Simulation summary

PBEsol (partly with r2SCAN force constants) + T-matrix and Boltzmann transport run on diamond cubic Si (Fd3̄m, #227), point defect Kᵢ, [defect] = 1×10²⁰ cm⁻³, q = +1, ignoring scattering from mobile carriers (remark: the same calculation in r2SCAN missed its lab check on dopants that give free carriers) finished: reduction in lattice thermal conductivity at 300 K = 42 %, thermal resistivity increment ΔW (300 K) = 5.5 m K/kW
r2SCAN run on Al₃Sc (Pm3̄m, #221), substitutional Hf solute on the Al site at a coherent (111) twin boundary finished: local magnetic moment on Hf in the site adjacent to the fault plane = 0.51 Bohr magnetons
PBEsol run on polar orthorhombic (Pca21) Hf₀.₇₅Zr₀.₂₅O₂ with Sr on 3.12% of the cation sites and compensating vacancies on 1.56% of the O sites, zero external stress, one Hf₂₃Zr₈SrO₆₃ SQS supercell, one domain, index 1 for the long axis and 3 for the polar axis, pointing along P relative to fluorite (remark: not checked against measurements) finished: elastic stiffness C44 = 85 GPa, elastic stiffness C55 = 82 GPa, elastic stiffness C66 = 117 GPa
CCSD(T) with measured sublimation enthalpies run on the reaction Ir(EtCp)(cod)(g) + 81/4 O2(g) → Ir(s) + 15 CO2(g) + 21/2 H2O(g), cod: 1,5-cyclooctadiene finished: enthalpy change of the reaction at 298 K = -89.54 eV
HSE06 run on an O vacancy with added N near the interface of amorphous Al2O3 on amorphous InGa3Zn2O8, 0.8 Å into the amorphous InGa3Zn2O8 from interface 2 (remark: one site in one model; a lower structure may be missing; not checked against measurements) finished: energy released on binding a free N atom, with the Fermi level at the conduction-band minimum of amorphous InGa₃Zn₂O₈ = 3.80 eV
r2SCAN+rVV10 run on polar orthorhombic (Pca21) HfO2 with Pb on 3.12% of the cation sites and compensating vacancies on 1.56% of the O sites, stress-free, one quasi-random Hf31PbO63 cell, lowest unconstrained path found for polarization reversal in 32 formula units finished: VTS per cation = 33.04 Å3, computed band gap (at the transition state) = 3.5 eV
r2SCAN+rVV10 run on substitutional N_O defect at the (100) 180° domain wall of Pca2_1 Hf₀.₅Zr₀.₅O₂, tetragonal distortion pattern retained, polar layers in registry, alternating cation planes along [001], q = -1, defect at fractional coordinates (0.25, 0.25, 0.25) of the nonpolar parent, 4-coordinate O site, 51 Å² of wall per defect finished: shortest bond length of N at its most favourable position at the domain wall = 2.07 angstrom, N Bader charge at the energetically favored wall site = -1.72 e, shortest nitrogen bond in the energetically preferred domain = 2.08 angstrom, AIM charge of N (Bader partitioning) in the domain of lowest energy = -1.70 e
HSE06 on r2SCAN geometries run on a-InGaZnO₄ cooled at a rate of 270 × 10¹² K/s, Ga atom (bonded to 4 O; 3.89 Å from the defect) at an O vacancy (charge 0; the missing O was bonded to 2 In and 1 Ga; nearest metals Ga at 1.6 Å, In at 1.7 Å, In at 2.5 Å, In at 3.5 Å and In at 3.5 Å) (remark: such values missed their lab check; a learned potential made the glass; the sign means little, as η is near 1) finished: ⁷¹Ga quadrupole coupling constant (C_Q) = 18.3 MHz
ωB97M-V//ωB97X-D3(BJ) run on gas-phase dissociation disilazane⁺ → SiH3NH + SiH3⁺ (remark: not checked against measurements) finished: ΔE of dissociation at 0 K = 3.38 eV
LDA on r2SCAN+rVV10 geometries run on a free-standing (110) film of 8 cation layers cut from polar orthorhombic (Pca21) ZrO2, polar axis c, with 1 H2O taken up on each face per 37 Å² cell (remark: not checked against measurements) finished: energy with respect to the bulk monoclinic (P21/c) phase and isolated H₂O at 0 K = 262.2 meV per cation, ΔE_bulk of the parent phase relative to the m-phase (P21/c) = 40.1 meV per cation
r2SCAN-D4//ωB97X-D3(BJ) run on gaseous TeCl3, name: tellurium trichloride (remark: this method's mean absolute error is over its lab check's limit) finished: adiabatic electron affinity (EA_a) = 3.57 eV
ωB97M-V//ωB97X-D3(BJ) run on gaseous TeCl(OiPr), name: chloro(isopropoxo)tellurium finished: negative-ion energy change on relaxing from the neutral's geometry = -1.43 eV
CCSD(T)//ωB97X-D3(BJ) run on gaseous GaMe(O2CH), name: (formato)(methyl)gallium (remark: not checked against measurements) finished: VIE = 7.88 eV, first adiabatic ionization energy = 6.68 eV, vertical EA = 1.07 eV, adiabatic electron affinity (EA_a) = 1.65 eV, negative-ion vertical detachment energy = 2.28 eV
ωB97M-V//ωB97X-D3(BJ) run on gaseous Ru(O2CH)2, name: bis(formato)ruthenium (remark: not checked against measurements) finished: VIE = 8.90 eV, first adiabatic ionization energy = 8.70 eV, vertical EA = 1.27 eV
CCSD(T) with measured sublimation enthalpies run on reaction Ru(Me-amd)2(CO)2(g) + 2 N2H4(g) → Ru(s) + 8 HCN(g) + 2 CO(g) + 9 H2(g), Me-amd: N,N'-dimethylacetamidinate finished: enthalpy change of the reaction at 298 K = 9.28 eV
PBEsol run on Pca21-phase Hf₀.₅Zr₀.₅O₂ doped with 6.25% La and 3.12% Si (cation-site basis) and containing 1.56% compensating O vacancies (O-site basis), fully relaxed Zr₁₅Hf₁₄La₂SiO₆₃ supercell, one special quasi-random structure (remark: not checked against measurements) finished: a-axis lattice constant = 5.263 angstrom, b-axis length = 5.068 angstrom, lattice parameter c = 5.123 angstrom
r2SCAN ΔSCF on HSE06 geometries run on ZrO2/SiO2 on Si(001), Si atom (bonded to 4 O at 1.61 to 1.65 Å; 2.5 Å into the amorphous SiO2 from the Si/SiO2 interface at the channel's lower face) in a stack (remark: atoms' shifts narrowly missed their lab check; one small model of the interface; the frozen core made Si's shifts 12% too large in test molecules; includes this model's interface dipole) finished: EB − ⟨EB⟩ for Si 2p (average taken inside the Si layer) = 3.27 eV
HSE06 (relaxed in HSE06) + transition-state theory with r2SCAN prefactors run on H interstitial in amorphous In-Ga-Zn-O (In:Ga:Zn = 1:4:1), 174-atom model no. 7 (remark: a learned potential made the glass; the activation energy is too high, to judge by measurements) finished: log D (base 10, D in cm²/s) for the +1 charge state at 100 °C = -18.7, log D (base 10, D in cm²/s) for the +1 charge state at 200 °C = -15.2, log D (base 10, D in cm²/s) for the +1 charge state at 300 °C = -12.9, log D (base 10, D in cm²/s) for the +1 charge state at 400 °C = -11.3
DD-PBE0 on r2SCAN geometries run on excess Mo atom in non-crystalline Zr₂Al₂O₇, in charge state +2, EF = (E_VBM + E_CBM)/2, averaged over the most favourable site per cell (remark: not checked against measurements; a learned potential made the glass) finished: dissolution energy with respect to a free Mo atom = -4.29 eV
r2SCAN+rVV10//rev-vdW-DF2 run on solid Ga(C2H6Se)Cl3 (C2H6Se has SMILES C[Se]C), molecular crystal, space group Pbcm, 4 formula units per primitive cell (remark: the same calculation in rev-vdW-DF2 missed its lab check on differences between like compounds) finished: static-lattice sublimation energy = 105.8 kJ/mol, subl. enthalpy (298 K) = 100.2 kJ/mol
harmonic transition-state theory on RPBE//rev-vdW-DF2 run on the reaction Ru(acac)3* → Ru(CH3C(O)CC(CH3)O)(acac)2* + H* on Al-terminated RuAl(100) precovered with 1.2 acac per nm², 1.61 nm² cell, acac: acetylacetonate (remark: the barrier may be too high, as the path starts above the reactants' lowest state; may be too fast, as any rise to the separated fragments isn't counted) finished: base-10 logarithm of the forward reaction rate constant in s⁻¹ at 200 °C = -16.9, base-10 logarithm of the forward reaction rate constant in s⁻¹ at 300 °C = -11.9, base-10 logarithm of the forward reaction rate constant in s⁻¹ at 400 °C = -8.3
r2SCAN+rVV10 run on bare TiN(100), reaction BuCHCH2 → C6H11* + H* (by C-H scission, with the H going to the surface's N; BuCHCH2 = 1-hexene), 1.16 nm² cell (remark: this method missed its lab check on barriers) finished: apparent activation energy relative to the separated reactants = 0.28 eV
PBEsol ΔSCF on r2SCAN+rVV10 geometries run on clean CoSi₂(111) surface with Si–Co–Si trilayer termination, surface Co atom (bonded to 7 Si, and to C of the adsorbate; 0.3 Å below the adsorbate-free surface's top heavy atom) beside reacted Co(CO)3(NO) (split into C2CoNO3 (on Co and Si) and CO (on Co)), θ = 0.91 nm⁻² (remark: its lab check passed, but had no case like this; other products may be lower) finished: Co 2p3/2 binding energy shift relative to the substrate peak = 0.50 eV
transition-state theory with Eckart tunneling on ωB97M-V//ωB97X-D3(BJ) run on the gas-phase protolysis TiF4 + N2H4 → Ti(NH2NH)F3 + HF (remark: this method missed its lab check on rates) finished: log10 of the per-collision reaction probability at 100 °C in the high-pressure limit = -9.8, log10 of the per-collision reaction probability at 200 °C in the high-pressure limit = -8.7, log10 of the per-collision reaction probability at 300 °C in the high-pressure limit = -8.0, log10 of the per-collision reaction probability at 400 °C in the high-pressure limit = -7.4
r2SCAN+rVV10 run on a Ge dangling bond (backed by three O) near the interface of GeO2 on Ge(111), 5.9 Å into the amorphous GeO2 from interface 2, total charge 0, reaction: Ge• + H2 → Ge-H + H (remark: one path at one site in one model; not checked against measurements) finished: energy barrier from the initial state to the transition state = 1.05 eV, back-reaction barrier, Eb,rev = 0.07 eV, ΔE_rxn = 0.98 eV
transition-state theory on rev-vdW-DF2//r2SCAN+rVV10 run on otherwise H-passivated Si(001)-2×1 surface with rebonded SB steps, reaction GeH4(g) → GeH3* + H* (dissociative adsorption; GeH3 goes to the Ge atom and H to the Si atom) at two neighbouring rebonded atoms at a step's foot (bare Si and bare Ge), 4.73 nm² surface cell (remark: r2SCAN+rVV10 missed its lab check on barriers) finished: log10 of the rate constant in s⁻¹ from the adsorbed state at 400 °C = 11.4, log10 of the rate constant in s⁻¹ from the adsorbed state at 600 °C = 11.5, log10 of the rate constant in s⁻¹ from the adsorbed state at 800 °C = 11.6, log10 of the rate constant in s⁻¹ from the adsorbed state at 1000 °C = 11.7
r2SCAN+rVV10 run on polar orthorhombic (Pca21) Hf₀.₅Zr₀.₅O₂ with Al on 6.25% of the cation sites and compensating vacancies on 1.56% of the O sites, ε = 0% (biaxial), (111) film, Hf₁₅Zr₁₅Al₂O₆₃ SQS supercell, uniform P reversal, spacer and polar layers trading places finished: mean anion displacement between the two polarization states, relative to the cations = 0.443 angstrom, average dynamical charge per anion along the switching path = -1.96 e
B2GP-PLYP-D3(BJ)//ωB97X-D3(BJ) run on gaseous IrCl2(NH2), name: amidodichloroiridium finished: singlet–triplet electronic energy gap (ET − ES) = 0.47 eV
HSE06 run on c-BP, point defect Ta_B (remark: a charge may not be stable; unreliable, as a larger cell changes the relaxation energy greatly) finished: mean energy of the phonons coupled to electron capture by a center of charge +1 = 25 meV
transition-state theory on r2SCAN+rVV10 run on a-Al₂O₃ with a surface OH coverage of 7.2 per nm², reaction PhPO3H2 → C6H6O3P* + H* (by O-H scission; PhPO3H2 = phenylphosphonic acid), 1.11 nm² supercell, gas pressure 10 Pa (remark: this method missed its lab check on sticking probabilities; a lower path may exist; includes a surface proton's move; one patch of a glass that a learned potential made; other bonds change too; the product can fall back, so it assumes a further step that takes 1 s; the slab has a lower form; with estimated vibrations) finished: lg(r_net / s⁻¹) per site, competing pathways excluded, T = 150 °C = -0.7, lg(r_net / s⁻¹) per site, competing pathways excluded, T = 250 °C = -0.3, lg(r_net / s⁻¹) per site, competing pathways excluded, T = 350 °C = -0.1, lg(r_net / s⁻¹) per site, competing pathways excluded, T = 450 °C = 0.1
LDA run on rutile TiO₂ with 1 Ti replaced by Si in a supercell of 8 formula units, (110) film clamped to the lattice of SnO2, space group P1, the ideal rutile cell's axes a ≤ b, single domain at 0 K and fixed strain (remark: the same calculation in r2SCAN+rVV10 missed its lab check; for one orientation of the dopants; the cell is polar, so this may be a frozen ferroelectric's response; undoped rutile TiO2 comes out much too soft) finished: lowest principal static dielectric constant = 31.5, intermediate principal value of the static permittivity tensor = 43.4, largest principal component of the total (electronic + ionic) static dielectric tensor = 49.6
rev-vdW-DF2//r2SCAN+rVV10 run on a-SiO₂ with a surface OH coverage of 4.1 per nm², pyridine adsorbed, 1.45 nm² supercell (remark: not checked against measurements; one patch of a glass that a learned potential made; the slab has a lower form) finished: molecular adsorption energy, E(surface + molecule) − E(surface) − E(molecule) = -1.15 eV